First-principles data

We ran HSEsol on CdCu2S3SeSn (Cm, no. 8) and found that its formation energy from the elements is -0.53 eV/atom.
When Ag2GeHgSTe3 (Cm, no. 8) is calculated with AMSET without the carriers' screening of phonons (r2SCAN's bands fitted to HSE06's, with spin-orbit coupling), the Seebeck coefficient calculated with AMSET at 600 K and an electron concentration of 10¹⁹ cm⁻³ is -175 uV/K and the Fröhlich scattering rate for electrons in the pristine material at 600 K is 47.4 per ps.